{"formula": "rock-salt MgO supercell with 1 of its 16 Mg atoms replaced by Ba", "case": "stress-free, space group Im-3m, pseudocubic axes a ≤ b ≤ c", "xc": "LDA", "remark": "the same calculation in r2SCAN+rVV10 missed its lab check", "soft-mode frequency along a [cm-1]": 99, "soft-mode frequency along b [cm-1]": 99, "soft-mode frequency along c [cm-1]": 99, "soft-mode share of the ionic permittivity along a": 0.41, "soft-mode share of the ionic permittivity along b": 0.41, "soft-mode share of the ionic permittivity along c": 0.41}
{"formula": "4H-SiC", "sg": "No. 186", "case": "Si_C–B_C complex, 4H polytype, charge +1, C1 symmetry, atom: the defect's B, with 4 Si as neighbours", "xc": "r2SCAN", "single-atom (Einstein) wavenumber (stiffest axis, with all other atoms held) [cm-1]": 794, "single-atom (Einstein) wavenumber (middle axis, with all other atoms held) [cm-1]": 790, "single-atom (Einstein) wavenumber (softest axis, with all other atoms held) [cm-1]": 486}
{"formula": "monoclinic HfO2", "case": "Ni_Hf, charge -1, spin 1/2, about C1 symmetry, nucleus: O with 3 Hf at 2.09 to 2.20 Å and 1 Ni at 2.16 Å, 2.16 Å from the atom with the most spin", "xc": "DD-PBE0 on HSE06 geometries", "remark": "the ground state is unsure", "isotropic ¹⁷O hyperfine coupling a [MHz]": -45.2, "axial ¹⁷O hyperfine coupling b (A∥ = a + 2b) [MHz]": -10.3, "quadrupole coupling eQVzz/h of ¹⁷O [MHz]": -1.60, "net spin on the atom (in its Voronoi cell) [electrons]": 0.059}
{"formula": "BN", "sg": "No. 216", "case": "V_B–O_N complex, lowest-energy structure taken separately for each charge", "xc": "HSE06", "remark": "not checked against measurements", "change in formation energy at a hydrostatic volume change of -1.5% (charge -2, Fermi level at the valence band top) [meV]": 73, "change in formation energy at a hydrostatic volume change of +1.5% (charge -2, Fermi level at the valence band top) [meV]": -85, "change in formation energy at -2% biaxial strain in the (001) plane in the most favourable orientation (charge -2, Fermi level at the valence band top) [meV]": -110, "change in formation energy at +2% biaxial strain in the (001) plane in the most favourable orientation (charge -2, Fermi level at the valence band top) [meV]": -584, "change in formation energy at -1% strain under uniaxial stress along [110] in the most favourable orientation (charge -2, Fermi level at the valence band top) [meV]": -78, "change in formation energy at +1% strain under uniaxial stress along [110] in the most favourable orientation (charge -2, Fermi level at the valence band top) [meV]": -148}
{"formula": "polar orthorhombic Hf0.5Zr0.5O2 with Ti substituting for 9.38% of the cations", "case": "stress-free, one Zr15Hf14Ti3O64 SQS, monodomain, 1 = long axis, 3 = polarization direction with fluorite as the nonpolar reference", "xc": "LDA", "remark": "not checked against measurements", "piezoelectric constant d33 [pm/V]": -3.7, "piezoelectric constant d31 [pm/V]": -5.2, "piezoelectric constant d32 [pm/V]": -2.5, "piezoelectric constant d15 [pm/V]": -5.3, "piezoelectric constant d24 [pm/V]": 8.7, "piezoelectric constant d33,f of a clamped film (along c) [pm/V]": -5.83}
{"formula": "(101) surface of α-cristobalite SiO2 with a single-silanol density of 4.9 nm⁻²", "case": "N atom (in C9H22N3, which has no bond to the surface; bonded to 3 C) of reacted N,N'-diisopropyl-N'',N''-dimethylguanidine (turned into C9H22N3 (with H from the slab, with no bond to the surface)), coverage = 0.61/nm2", "xc": "r²SCAN+rVV10", "remark": "other products may be lower", "shortest bond length N-C [Å]": 1.35, "longest bond length N-C [Å]": 1.46, "height above the adsorbate-free surface's top heavy atom [Å]": 1.9}
{"formula": "NiSi", "sg": "No. 62", "case": "P_Ni", "xc": "PBEsol + defect scattering theory", "remark": "not checked against measurements", "residual resistivity in the dilute limit (averaged over directions) [μΩ cm per at.%]": 30.8}
{"formula": "clean Cu(111) surface", "case": "inhibitor layer of phenylphosphonic acid (bound by PhPO3H2 → PC6H6O3* + ½ H2), slab cell with a surface area of 1.48 nm²", "xc": "RPBE//r²SCAN+rVV10", "remark": "r2SCAN+rVV10 missed its lab check on layers' densities and losses", "reaction energy per added molecule (from 4 to 4.7 per nm²) [eV]": 2.74, "reaction energy per added molecule (from 4.7 to 5.4 per nm²) [eV]": 6.75}
{"formula": "amorphous mixed oxide of indium, gallium and zinc in the atomic proportions 5:1:6", "case": "Zn atom (neighbours O at 1.96, 1.97, 1.98 and 2.11 Å; H at 1.74 Å; nearest metal Zn at 2.90 Å; 1.74 Å from the defect) at interstitial H (charge 0; as H on metal; nearest metals Zn at 1.7 Å, In at 2.5 Å, Zn at 3.1 Å, In at 3.1 Å and In at 3.3 Å)", "xc": "r2SCAN", "remark": "a learned potential made the glass; the structure isn't a minimum in HSE06; this form is never the stable one in HSE06", "net s spin on the atom (in its PAW sphere) [electrons]": -0.018, "net p spin on the atom (in its PAW sphere) [electrons]": -0.006, "net d spin on the atom (in its PAW sphere) [electrons]": 0.084}
{"formula": "single Sb atom on freestanding 1T-SnS2 monolayer with two S vacancies at nearest sites on opposite faces", "xc": "RPBE on r²SCAN+rVV10 geometries", "remark": "the same calculation in r2SCAN+rVV10 missed its lab check", "binding energy (at its deepest site, against the free atom, positive if bound) [eV]": 1.60, "energy relative to the free atom (at the transition state for passing through) [eV]": 0.34, "energy relative to an adatom on the pristine sheet (at its deepest site) [eV]": -1.14, "energy relative to an adatom on the pristine sheet (at the transition state for passing through) [eV]": 0.81}
{"formula": "free-standing (110) slab of tetragonal (P42/nmc) ZrO2 with 6 cation layers", "case": "top and bottom surfaces each with 3 H2O added per 26 Å², Miller indices of the 3.6 × 3.6 × 5.2 Å cell", "xc": "HSE06 on r²SCAN+rVV10 geometries", "remark": "not checked against measurements", "energy relative to the bulk monoclinic (P21/c) phase and free H2O at 0 K [meV per cation]": -7.5, "energy of the crystal that it was cut from relative to the bulk monoclinic (P21/c) phase [meV per cation]": 95.3}
{"formula": "non-crystalline Ga-Zn oxide of metal composition Ga:Zn = 2:1", "case": "Ga atom (bonded to 4 O; 3.53 Å from the defect) at an O vacancy (charge +2; the missing O was bonded to 2 Ga and 2 Zn; nearest metals Ga at 1.8 Å, Zn at 2.3 Å, Zn at 2.6 Å, Ga at 2.6 Å and Zn at 3.0 Å)", "xc": "HSE06 on r²SCAN geometries", "remark": "such values missed their lab check; a learned potential made the glass; includes a lasting rearrangement of the glass", "quadrupole coupling C_Q of ⁷¹Ga [MHz]": 23.3}
{"formula": "an isolated pair of neutral K and Pd atoms", "case": "lowest electronic state found, relative to the separate atoms", "xc": "scalar-relativistic LDA", "remark": "not checked against measurements", "interaction energy (0.6 Å apart) [eV]": 890.8, "interaction energy (0.7 Å apart) [eV]": 525.2, "interaction energy (0.8 Å apart) [eV]": 306.0, "interaction energy (0.9 Å apart) [eV]": 182.9, "interaction energy (1 Å apart) [eV]": 112.8, "interaction energy (1.1 Å apart) [eV]": 70.97}
{"formula": "ZrAl", "sg": "No. 63", "case": "Zr_i", "xc": "r²SCAN + transition-state theory with r²SCAN vibrations", "remark": "this method missed its lab check on diffusion in compounds; its lowest form is Zr on Al's site plus Al interstitial", "log10 of the defect's own diffusion coefficient in cm²/s at 300 °C (along c)": -10.7}
{"formula": "intermediate species in the vapor-phase ligand exchange of ScBr3 with AlI3 producing ScBr2I and AlBrI2", "case": "S = 0, new bonds formed and old bonds not yet broken", "xc": "ωB97X-D3(BJ)", "Sc-Br distance (bond that the reaction breaks) [Å]": 2.58, "Sc-Br Mayer bond order (bond that the reaction breaks)": 0.66, "Al-I distance (bond that the reaction breaks) [Å]": 2.60, "Al-I Mayer bond order (bond that the reaction breaks)": 0.69, "Sc-I distance (bond that the reaction forms) [Å]": 2.76, "Sc-I Mayer bond order (bond that the reaction forms)": 0.74}
{"formula": "α-TeO2", "sg": "No. 92", "case": "F_O, under the most favourable growth conditions for the dopant, Δμ_F = -2.91 eV and Δμ_O = -1.58 eV relative to the elemental phases", "xc": "r²SCAN with HSE06 band edges", "remark": "not checked against measurements", "formation energy with Fermi level at valence band top (charge +1) [eV]": -1.72, "formation energy with Fermi level at valence band top (charge 0) [eV]": 1.36, "formation energy with Fermi level at valence band top (charge -1) [eV]": 4.04, "formation energy with Fermi level in mid gap [eV]": 0.36}
{"formula": "a-MoO3 surface (4.1 OH nm⁻²) representing the native oxide of molybdenum", "case": "reaction O-H* + HfCp(NMe2)3 → O-Hf(C5H5)(NMe2)2* + HNMe2 (HfCp(NMe2)3 = (cyclopentadienyl)tris(dimethylamido)hafnium), slab cell with a surface area of 1.46 nm²", "xc": "optB88-vdW//r²SCAN+rVV10", "remark": "not checked against measurements; one patch of a glass that a learned potential made", "reaction energy (from the separated reactants to the adsorbed products) [eV]": -2.60, "reaction energy (from the separated reactants to the separated products) [eV]": -1.86, "desorption energy of the gaseous product [eV]": 0.74}
{"formula": "In5/H-Si(111), with one H on every top Si atom", "xc": "r²SCAN+rVV10", "remark": "this method missed its lab check; reactions weren't searched for, so a lower one may exist", "energy of a form that breaks surface bonds, relative to the lowest intact form [eV]": -0.51}
{"formula": "wurtzite-type GaN with gadolinium substituted on 8.33% of the cation sites", "case": "(0001) thin film under +2% biaxial strain, one quasirandom Ga44Gd4N48 supercell, monodomain state", "xc": "PBEsol", "remark": "not checked against measurements", "elastic constant C11 [GPa]": 275, "elastic constant C12 [GPa]": 103, "elastic constant C13 [GPa]": 93, "elastic constant C33 [GPa]": 287, "elastic constant C44 [GPa]": 85}
{"formula": "the gas-phase reaction AlBr2Cl → AlBr2 + Cl", "xc": "PBE0-D3(BJ)", "remark": "not checked against measurements", "reaction enthalpy at 298 K [kJ/mol]": 462.1, "reaction entropy at 298 K and 1 bar [J/(mol K)]": 133}
{"formula": "t-HfO2:Be (P42/nmc) with 3.12% Be on the cation sublattice and 1.56% charge-compensating V_O on the O sublattice", "case": "εxx = εyy = -2% referred to the polar phase's (001) plane, this phase's own lowest-energy orientation, one SQS realization, Hf31BeO63", "xc": "r2SCAN", "remark": "not checked against measurements; the tetragonal cell is distorted, and is tetragonal only on average", "shortest edge of the pseudocubic cell [Å]": 4.944, "middle edge of the pseudocubic cell [Å]": 5.116, "longest edge of the pseudocubic cell [Å]": 5.143}
{"formula": "the gas-phase reaction BMe2(NEt2) → BHMe2 + EtN=CHMe", "xc": "PBE0-D3(BJ)", "remark": "not checked against measurements", "activation enthalpy at 298 K (one step) [kJ/mol]": 229.6, "activation entropy at 298 K and 1 bar (one step) [J/(mol K)]": -5}
{"formula": "interstitial H near the interface of amorphous SiO2 on amorphous InGaZnO4", "case": "1.9 Å into the amorphous InGaZnO4 from interface 2, bonded to 1 O at charge +1, bonded to 1 Zn at charge -1", "xc": "HSE06", "remark": "one site in one model; a metastable level; the glass itself may hold the carrier; the H stays a proton, with its electrons on the stack's own atoms; this method missed its lab check; includes rebonding", "vertical level above valence band of amorphous InGaZnO4 (charge -1 to 0) [eV]": 0.35, "relaxation energy after the vertical transition (charge -1 to 0) [eV]": 2.27, "mass-weighted displacement ΔQ between the charge states (0/-1) [amu^½ Å]": 10.5}
{"formula": "decomposition of adsorbed Co(CH2CHCH2)(CO) to adsorbed Co(CH2CHCH2) and adsorbed CO on the Co(0001) surface", "xc": "rev-vdW-DF2", "remark": "this method missed its lab check", "activation barrier from the adsorbed reactant [eV]": 0.13}
{"formula": "gaseous SiCl2(NCO)", "case": "name: dichloro(isocyanato)silicon", "xc": "ωB97M-V//ωB97X-D3(BJ)", "change in the cation's energy on relaxing from the neutral's geometry [eV]": -1.36, "change in the anion's energy on relaxing from the neutral's geometry [eV]": -1.04}
{"formula": "dissociative electron attachment to gas-phase RhHCl2 yielding RhCl2⁻ + H", "xc": "ωB97M-V//ωB97X-D3(BJ)", "remark": "not checked against measurements; a ground state's spin is unsure", "thermochemical threshold energy at 0 K [eV]": -1.14}
{"formula": "pristine RuAl (110) facet", "case": "reacted TiCl4 (split into Cl3Ti (on Al and Ru) and Cl (on Al and Ru)), coverage = 1.00/nm2", "xc": "r²SCAN on r²SCAN+rVV10 geometries", "remark": "other products may be lower", "work function with the adsorbate [eV]": 4.82}
{"formula": "a-Si3N4 with 4.3 NH2/nm² and 4.3 NH/nm²", "case": "reaction N-H* + Ru(EtCp)2 → N-Ru(EtCp)* + EtCpH (Ru(EtCp)2 = bis(ethylcyclopentadienyl)ruthenium) at a full inhibitor layer of methanesulfonic acid (bound by MeSO3H + NH2* → CH3SO3* + NH3; 3.4 per nm²), 10 Pa gas pressure, 1.16 nm² cell", "xc": "transition-state theory on ωB97M-V//r²SCAN+rVV10", "remark": "not checked against measurements; a higher saddle may lie on the way; its edge-sharing tetrahedra may be unusually reactive; one patch of a glass that a learned potential made; the slab has a lower form; with estimated vibrations", "log10 of the net rate per site in s⁻¹, ignoring competing reactions (150 °C)": -45.7, "log10 of the net rate per site in s⁻¹, ignoring competing reactions (250 °C)": -37.2, "log10 of the net rate per site in s⁻¹, ignoring competing reactions (350 °C)": -31.4}
{"formula": "two-atom system of uncharged Mg and Mn in free space", "case": "for the lowest-energy unrestricted determinant found", "xc": "scalar-relativistic LDA", "remark": "unlike r2SCAN's", "net number of unpaired spins (1.8 Å apart)": 3}
{"formula": "Mo", "sg": "Im-3m", "case": "randomly placed Si atoms on Mo sites, 3.0 per 100 lattice sites, atoms at rest, averaged over directions", "xc": "PBEsol + Kubo-Greenwood", "remark": "not checked against measurements", "residual resistivity [μΩ cm]": 19.5, "residual resistivity per defect concentration [μΩ cm per % of sites]": 6.5}
{"formula": "wurtzite Al0.67Sc0.33N with B on 8.33% of the cation sites", "case": "(0001) film at -2% biaxial strain, one quasi-random Al28Sc16B4N48 cell, single domain", "xc": "r²SCAN+rVV10", "remark": "not checked against measurements", "elastic constant C11 [GPa]": 315, "elastic constant C12 [GPa]": 167, "elastic constant C13 [GPa]": 128, "elastic constant C33 [GPa]": 231, "elastic constant C44 [GPa]": 82}
{"formula": "gas-phase reaction TiMe4 → TiMe3 + Me", "xc": "CCSD(T)//PBE0-D3(BJ)", "bond dissociation enthalpy at 298 K [kJ/mol]": 267.8}